First-principles data

We ran r²SCAN+rVV10 on CO adsorbate on Si–CH3-functionalized α-cristobalite SiO2(101) (Si–CH3: 4.9 nm⁻²) (coverage 0.61 per nm², reacted: C2H3O (with CH3 from the surface, on Si)) (remark: not checked against measurements; other products may be lower) and found that its reactive adsorption energy from the gas (negative if exothermic) is -0.15 eV.
When a Ga atom (bonded to 4 O; 3.91 Å from the defect) at an O vacancy (charge 0; the missing O was bonded to 4 Zn; nearest metals Zn at 1.5 Å, Zn at 1.5 Å, Zn at 1.8 Å, Ga at 2.9 Å and Zn at 3.0 Å) in amorphous Ga-Zn oxide (Ga:Zn = 1:2) is calculated with r2SCAN (remark: not checked against measurements; a learned potential made the glass; with the core hole its sign may differ), the initial-state Ga 1s binding-energy shift (relative to its element's mean in the defect-free film) is -0.35 eV and the initial-state Ga 1s binding-energy shift (relative to the same atom without the defect) is 0.25 eV.
We ran r²SCAN on r²SCAN+rVV10 geometries on a free-standing HfO2 slab (parent phase: polar orthorhombic Pca21, orientation: (001), cation layers: 2) (26 Å² surface cell with 1 F⁻ attached to the positive face and F on 1 of the negative face's O sites, polar along [001], faces identified by polarization as cut) (remark: not checked against measurements) and found that its energy of the crystal that it was cut from relative to the bulk monoclinic (P21/c) phase is 61.7 meV per cation.
We ran r²SCAN on HSE06 geometries on the point defect Na(Ga) in gallium(III) nitride (charge -1, spin 1/2, about Cs symmetry, nucleus: Ga with 4 N at 1.94 to 1.95 Å, 3.43 Å from the atom with the most spin) and found that its quadrupole coupling eQVzz/h of ⁶⁹Ga is 1.98 MHz and its net spin on the atom (in its Voronoi cell) is -0.002 electrons.
We ran one-shot HSE06 on r²SCAN+rVV10 orbitals and geometries on a free-standing Hf0.5Zr0.5O2 slab (parent phase: polar orthorhombic Pca21, orientation: (001), cation layers: 8) (polar c axis, alternating Hf and Zr planes, 2 H2O adsorbed on each surface per 26 Å² cell, surfaces labeled by the as-cut polarization) (remark: the same calculation in r2SCAN+rVV10 missed its lab check; the film left that phase as it relaxed, and what it became depends on the search; rough, as the bare film leaves this phase) and found that its energy change from the bare film (per H2O taken up, negative if favorable) is -1.367 eV.
When electron-impact cracking of Sn(SiCl3)Cl3 gas to Sn(SiCl3)Cl2⁺ + Cl + 2e⁻ is calculated with r²SCAN-D4//ωB97X-D3(BJ) (remark: not checked against measurements), the thermochemical threshold energy at 0 K is 11.38 eV.
When the B + Hg system (two neutral atoms in free space) (lowest-energy electronic solution found, vs. two non-interacting atoms) is calculated with scalar-relativistic Hartree-Fock (remark: not checked against measurements), the interaction energy (1.8 Å apart) is 2.024 eV, the interaction energy (2 Å apart) is 0.883 eV and the interaction energy (2.2 Å apart) is 0.449 eV.
When the point defect Ag(Ti) in rutile (titania) (total spin moment of 1 μB in the 0 charge state and 0 μB in the -1 charge state, with a metastable structure in the 0 charge state) is calculated with HSE06 (remark: the spin is unsure; depends on the cell's size; such barriers missed their lab check, and real ones can be far lower), the Marcus capture barrier (electron capture at charge 0) is 1.00 eV.
We ran PBEsol (partly with r²SCAN force constants) + T-matrix and Boltzmann transport on the point defect Ge(As) in gallium(III) arsenide (-1 charge state, 1 × 10²⁰ defects per cm³, at 300 K within the relaxation time approximation, excluding scattering by free carriers) (remark: the same calculation in r2SCAN missed its lab check on dopants that give free carriers; the defect's scattering is probably a little low; the change in the bonds probably reaches beyond the atoms calculated) and found that its phonon frequency (below which 50% of the heat is carried) is 1.6 THz and its phonon mean free path (below which 50% of the heat is carried) is 240 nm.
We ran r²SCAN+rVV10 on r²SCAN geometries on the recoil ejection of H from the surface of initially bare Cu(111), then modified (added H: 4.6 per nm²) (kick along the outward normal to the H atom, which has 3 H-Cu bonds to the surface and is outermost, 0.66 nm² cell at 0 K) (remark: the same calculation in r2SCAN missed its lab check on differences between elements' cohesive energies) and found that its frozen-atom removal energy (to take neutral H far away with every atom frozen) is 2.74 eV.
We ran scalar-relativistic r²SCAN on the Rb + Hf system (two neutral atoms in free space) (lowest-energy electronic solution found, vs. two non-interacting atoms) (remark: not checked against measurements) and found that its interaction energy (0.35 Å apart) is 9065.9 eV, its interaction energy (0.4 Å apart) is 6195.3 eV, its interaction energy (0.45 Å apart) is 4369.9 eV, its interaction energy (0.5 Å apart) is 3134.6 eV, its interaction energy (0.6 Å apart) is 1640.3 eV and its interaction energy (0.7 Å apart) is 921.9 eV.
We ran r²SCAN+rVV10//rev-vdW-DF2 on an atomic H adlayer on the Sc/Si-terminated ScSi(010) surface (c < a < b) (1.16 nm² surface supercell) (remark: not checked against measurements) and found that its mean formation energy per adsorbate (0.9 per nm², against H2(g)) is -0.43 eV, its mean formation energy per adsorbate (2.6 per nm², against H2(g)) is -0.43 eV, its mean formation energy per adsorbate (5.2 per nm², against H2(g)) is -0.27 eV, its mean formation energy per adsorbate (6.9 per nm², against H2(g)) is -0.22 eV, its mean formation energy per adsorbate (9.5 per nm², against H2(g)) is -0.17 eV and its mean formation energy per adsorbate (12.0 per nm², against H2(g)) is -0.16 eV.
We ran RPBE//r²SCAN+rVV10 on the ligand transfer F* + Hhfac → hfac* + HF, which hands hfac to a top Zn atom (originally bonded to 4 F and 1 O) on surface-fluorinated wurtzite ZnO(10-10), θ(F) = 11.9 nm⁻² (surface unit cell of 1.34 nm²) (remark: not checked against measurements; the surface is metastable, as it has a lower form) and found that its adsorption energy before reaction (negative if bound) is 0.67 eV, its reaction energy (from the separated reactants to the separated products) is 0.81 eV, its reaction energy (from the separated reactants to the adsorbed products, before desorption) is 0.97 eV and its desorption energy of the gaseous product is -0.16 eV.
We ran HSE06 on r²SCAN geometries on an O atom (bonded to 3 Zn; to 4 Zn without the defect; 3.87 Å from the defect) at interstitial H (charge -1; as a hydroxyl; nearest metals Ga at 2.3 Å, Zn at 2.4 Å, Zn at 2.5 Å, Zn at 2.6 Å and Zn at 2.6 Å) in amorphous In-Ga-Zn oxide (In:Ga:Zn = 1:3:6) (remark: such values missed their lab check; a learned potential made the glass; metals trap two of the electrons, and in HSE06 such forms are almost never as stable as charge +1; includes a lasting rearrangement of the glass) and found that its quadrupole coupling C_Q of ¹⁷O is -1.82 MHz.
We ran B2GP-PLYP-D3(BJ)//ωB97X-D3(BJ) on the gas-phase dissociation BH3(NH3) → BH2(NH3) + H (remark: not checked against measurements) and found that its bond dissociation energy at 0 K is 4.26 eV.
We ran PBEsol on HSE06 geometries on the O(i)-Si(N) associate in β-trisilicon tetranitride (space group P63/m) (charge 0, spin 1/2, on the N site with 3 Si at a mean 1.74 Å, about C1 symmetry, nucleus: Si with 4 N at 1.72 to 1.82 Å, 3.0 Å from the atom with the most spin) (remark: this charge is never the stable one) and found that its net spin on the atom (in its Voronoi cell) is 0.010 electrons.
We ran r²SCAN+rVV10//rev-vdW-DF2 on the reaction Co(CH3CH(CH3)NCHCHNC(CH3)CH3)(iPr-dad)* → Co(iPr-dad)* + CH3CH(CH3)NCHCHNC(CH3)CH3* on Al/Co-terminated CoAl(110) (iPr-dad: 1,4-diisopropyl-1,4-diazabutadiene) (remark: this method puts whole depositions too far uphill; the program warned about an electronic state; the energy of spin polarization is rev-vdW-DF2's; the slab's lower magnetic state isn't used) and found that its reaction energy (each species adsorbed separately) is -0.45 eV.
We ran a collision-limit estimate on ωB97M-V//PBE0-D3(BJ) on the gas-phase reaction ZnCl2(OMe2) → ZnCl2 + Me2O (remark: not checked against measurements) and found that its log10 of an upper bound on the high-pressure rate constant in s⁻¹ (200 °C) is 9.3, its log10 of an upper bound on the high-pressure rate constant in s⁻¹ (300 °C) is 10.6 and its log10 of an upper bound on the high-pressure rate constant in s⁻¹ (400 °C) is 11.5.
We ran r2SCAN on an O atom (bonded to 2 In and 1 Ga; 2.46 Å from the defect) at an O vacancy holding two H (charge 0; as two H on metals; the missing O was bonded to 4 In; nearest metals In at 1.9 Å, In at 2.2 Å, In at 2.4 Å, In at 2.4 Å and Ga at 3.4 Å) in amorphous indium gallium zinc oxide with an atomic ratio of In:Ga:Zn = 3:1:2 (remark: such values missed their lab check; a learned potential made the glass) and found that its quadrupole coupling C_Q of ¹⁷O is 4.14 MHz and its field-gradient asymmetry η is 0.35.
We ran B2GP-PLYP-D3(BJ)//ωB97X-D3(BJ) on the gas-phase dissociative ionization e⁻ + Pd(allyl) → Pd + allyl⁺ + 2 e⁻ (remark: not checked against measurements) and found that its thermochemical threshold energy at 0 K is 9.75 eV.
When an O atom (bonded to 3 Al at 1.77 to 2.08 Å; 3.0 Å from the defect's centre; 3.4 Å into the amorphous Al2O3 from the interface at the Ga face (0001) of GaN) at an O vacancy (charge +2; 0.8 Å into the amorphous Al2O3 from the interface at the Ga face (0001) of GaN) in a stack of Al2O3 on GaN(0001) is calculated with HSE06 ΔSCF (remark: atoms' shifts narrowly missed their lab check; one small model of the interface; the glass has partly ordered; includes a wider rearrangement of the stack), the core-level O 1s binding-energy shift (relative to the same atom without the defect) is 0.98 eV.
We ran r²SCAN+rVV10 on the reaction Si-N + HBr → Si-Br + H-N of one molecule with one Si-N bond in hydrogenated amorphous silicon carbonitride (a-SiCN:H, 39 at.% H, Si36N22C28H54 cell) (one representative scissile bond of 1.77 Å making angles of 113° and 119° at N, first shells: 1 N and 3 C around the attacked Si, 3 Si around the leaving N) (remark: this method missed its lab check on reaction energies; the glass is a bond-switching model) and found that its free energy of reaction (each gas at 1 bar, 25 °C) is 1.36 eV, its free energy of reaction (each gas at 1 bar, 400 °C) is 1.93 eV and its free energy of reaction (each gas at 1 bar, 900 °C) is 2.66 eV.
When the reaction Ru(tmm)(CO)3 → Ru(tmm)(CO)2* + CO* (Ru(tmm)(CO)3 = tricarbonyl(trimethylenemethane)ruthenium) at a full inhibitor layer of ethanethiol (bound by EtSH → C2H5S* + ½ H2; 6.3 per nm²), less one molecule per cell, on bare Ru(0001) (1.57 nm² cell, gas at 10 Pa) is calculated with transition-state theory on r²SCAN+rVV10 (remark: not checked against measurements; a spectator ligand has slipped on or left its metal; from a constrained structure, not a true saddle; the inhibitors move aside, over an unknown barrier; the product can fall back, so it assumes a further step that takes 1 s; the top may be a constrained point on the way into the layer; with estimated vibrations), the log10 of the net rate per site in s⁻¹, ignoring competing reactions (150 °C) is -16.2, the log10 of the net rate per site in s⁻¹, ignoring competing reactions (250 °C) is -15.3 and the log10 of the net rate per site in s⁻¹, ignoring competing reactions (350 °C) is -15.1.
When the reaction AlCl3 → AlCl2* + Cl* (dissociative adsorption) on bare amorphous InGaZnO4 (1.16 nm² cell) is calculated with HSE06-D3(BJ)//r²SCAN+rVV10 (remark: r2SCAN+rVV10 missed its lab check on barriers; one patch of a glass that a learned potential made), the activation barrier (from the adsorbed state) is 0.01 eV, the transition-state energy (relative to the separated reactants) is -3.95 eV, the reverse barrier is 0.27 eV and the overall barrier (largest rise from any state to a later one) is 0.01 eV.
We ran optB88-vdW//r²SCAN+rVV10 on acetic acid adsorbed on amorphous WO3 with 4.1 OH per nm² (a model of tungsten's native oxide) (1.46 nm² cell) (remark: not checked against measurements; one patch of a glass that a learned potential made) and found that its molecular adsorption energy (negative if bound) is -1.19 eV.
We ran r2SCAN on a Zn atom (bonded to 4 O; 2.53 Å from the defect) at interstitial H (charge +1; as a hydroxyl; nearest metals Zn at 2.4 Å, Zn at 2.5 Å, In at 2.5 Å, Zn at 2.5 Å and Ga at 2.6 Å) in amorphous In-Ga-Zn oxide (In:Ga:Zn = 5:1:6) (remark: such values missed their lab check; a learned potential made the glass; the sign means little, as η is near 1) and found that its quadrupole coupling C_Q of ⁶⁷Zn is 9.1 MHz and its field-gradient asymmetry η is 0.90.
When gaseous WOCl4(SMe2) (name: tetrachloro(dimethyl sulfide)oxotungsten) is calculated with ωB97M-V//ωB97X-D3(BJ), the change in the anion's energy on relaxing from the neutral's geometry is -0.27 eV.
We ran r²SCAN+rVV10 on the reaction O-H* + ZrCp(NMe2)3 → O-Zr(C5H5)(NMe2)2* + HNMe2 (first ligand exchange) on hydroxylated hexagonal La2O3(0001) at a coverage of 10.0 OH per nm² (surface cell area 1.20 nm²) and found that its length of the new Zr-O bond in the product is 1.93 Å.
We ran r2SCAN on Sc on Nb's site in B-Nb2O5 (space group C2/c) and found that its distance from the Sc atom to its nearest neighbour, O (charge 0) is 1.96 Å and its displacement of the Sc atom from the lattice site (charge 0) is 0.19 Å.
We ran scalar-relativistic ωB97M-V on the He + Tl system (two neutral atoms in free space) (lowest-energy electronic solution found, vs. two non-interacting atoms) (remark: not checked against measurements) and found that its interaction energy (0.35 Å apart) is 750.3 eV, its interaction energy (0.4 Å apart) is 531.7 eV, its interaction energy (0.45 Å apart) is 384.6 eV and its interaction energy (0.5 Å apart) is 283.9 eV.
We ran PBE0-D3(BJ)//ωB97X-D3(BJ) on the gas-phase dissociation Sc(MeCp)2 → Sc(MeCp) + MeCp (remark: not checked against measurements) and found that its bond dissociation energy at 0 K is 4.33 eV.
We ran B3LYP-D4/C-PCM on the second intermediate in the aqueous cleavage of the Si-O bond of Si(OSiH3)(OH)F-OSiH3 (a cluster model of SiO2) by water (helped by H3PO4) (3 further explicit waters, etchant at 1 mol/L, associative path; at this point: adduct) and found that its Si-O distance (bond to the leaving group) is 1.785 Å.